First-principles data

Crystal & Space group & System & Theory & Remark & Isotropic ⁴³Ca hyperfine coupling a [MHz] & Axial ⁴³Ca hyperfine coupling b (A∥ = a + 2b) [MHz] \\
\hline
beta-gallium sesquioxide & C2/m & Ca-H pair ($\mathrm{Ca_{Ga}}$–$\mathrm{H_{i}}$), charge +1, spin 1/2, on the Ga site with 6 O at a mean 2.00 Å, about C1 symmetry, nucleus: Ca with 6 O at 2.14 to 2.31 Å, part of the defect, 2.31 Å from the atom with the most spin & DD-PBE0 on HSE06 geometries & the isotropic part lacks core polarization & 2.16 & -0.51 \\
4H-carborundum & - & Ca replacing Si ($\mathrm{Ca_{Si}}$), 4H polytype, charge +1, spin 3/2, on the quasi-cubic site of Si, about Cs symmetry, nucleus: Ca with 5 C at 2.24 to 2.98 Å, part of the defect, 2.25 Å from the atom with the most spin & PBEsol on HSE06 geometries & a state with opposed spins is lower; the ground state is unsure; the isotropic part lacks core polarization & 1.96 & 0.58 \\
alpha-aluminum(III) oxide & - & Ca-vacancy pair ($\mathrm{Ca_{Al}}$–$\mathrm{V_{O}}$), charge +2, spin 1/2, about C1 symmetry, nucleus: Ca with 8 O at 2.10 to 2.79 Å, part of the defect, 2.78 Å from the atom with the most spin & HSE06 hybrid DFT & the isotropic part lacks core polarization & 2.33 & -0.23 \\